Calculated properties

Within HISS, TaNbN2 (Pmma) ((1,1) superlattice) is found to have an electronic DOS in a window of about ±0.4 eV centered on the Fermi energy of 0.109 states/eV per atom.
Within r2SCAN+SOC, TiNbIr2SiGe (P3m1) (1 + 1 superlattice) (remark: doubtful: the cells may differ in a second way, such as a distortion that only some of them made, so their differences needn't come from the stated change) is found to have an electronic DOS in a window of about ±0.4 eV centered on the Fermi energy of 0.427 states/eV per atom.
Within LAK, HfVNi2Ge2 (Pmm2) ((1,1) superlattice) is found to have an electronic DOS in a window of about ±0.4 eV centered on the Fermi energy of 0.668 states/eV per atom, a spin polarisation near the Fermi level of 16.41 % and a largest atomic spin magnetic moment of 1.845 μB.
Within DFT (LDA), MgYAu2Zn2 (P-3m1) is found to have an electronic DOS in a window of about ±0.4 eV centered on the Fermi energy of 0.473 states/eV per atom.
Within DFT-PBEsol, CoPdNi6Ge4 (P4mm) (1 + 1 superlattice) is found to have an electronic DOS in a window of about ±0.4 eV centered on the Fermi energy of 0.475 states/eV per atom.
Within SCAN+rVV10, Y2Pt4PbGe (P-6m2) (2 + 2 superlattice) is found to have an electronic DOS in a window of about ±0.4 eV centered on the Fermi energy of 0.428 states/eV per atom.
Within hybrid DFT (HSE06), LuScNAs (P2/m) ((1,1) superlattice) is found to have an electronic DOS in a window of about ±0.4 eV centered on the Fermi energy of 0.134 states/eV per atom.
Within DFT (LDA), Ti4InPb (C2/m) ((2,2) superlattice) is found to have an electronic DOS in a window of about ±0.4 eV centered on the Fermi energy of 1.129 states/eV per atom.
Within DFT (r2SCAN), Zr2PdAuGa2 (P-6m2) ((1,1) superlattice) is found to have an electronic DOS in a window of about ±0.4 eV centered on the Fermi energy of 0.621 states/eV per atom, a Hill shear modulus of 57.54 GPa, an isotropic Young's modulus in the Voigt–Reuss–Hill (VRH) scheme of 151.3 GPa, a ν_VRH of 0.315, a polycrystalline P-wave velocity of 4.658 km s⁻¹ and a polycrystalline transverse sound velocity of 2.420 km s⁻¹.
Within AM05, ScNi4Au (F-43m) is found to have an electronic DOS in a window of about ±0.4 eV centered on the Fermi energy of 1.151 states/eV per atom.
Within DFT (LDA), ZrTiTe2 (P-6m2) ((1,1) superlattice) is found to have an electronic DOS in a window of about ±0.4 eV centered on the Fermi energy of 0.460 states/eV per atom.
Ta5V5Cu2 (Pmma) ((2,2) superlattice) was studied in DFT (r2SCAN), where its electronic DOS in a window of about ±0.4 eV centered on the Fermi energy equals 1.123 states/eV per atom.
BaSr3In4As2P2 (Cm) ((2,2) superlattice) was studied in hybrid DFT (HSE06) (remark: doubtful), where its electronic DOS in a window of about ±0.4 eV centered on the Fermi energy equals 0.187 states/eV per atom.
Within DFT-PBEsol, Ni2Sn2Al (P-3m1) is found to have an electronic DOS in a window of about ±0.4 eV centered on the Fermi energy of 0.493 states/eV per atom and an ω_max(Γ) of the simulation cell of 270.5 cm^-1.
Within AM05, Ta2Al3 (C2/m) is found to have an electronic DOS in a window of about ±0.4 eV centered on the Fermi energy of 0.443 states/eV per atom.
Within DFT (LDA), ZrNbMo2SiGe (Pm) ((1,1) superlattice) is found to have an electronic DOS in a window of about ±0.4 eV centered on the Fermi energy of 0.631 states/eV per atom.